Calculated properties

r2SCAN run on S→Ru substitution (S in place of Ru) at the Σ3 (112)[11̄0] symmetric tilt GB in CsCl-structure RuAl, one solute atom per 0.87 nm² (remark: not checked against measurements; the host has moments that may be an artifact) finished: solute segregation energy to the energetically preferred site from a substitutional site in bulk RuAl (negative if bound) = -0.97 eV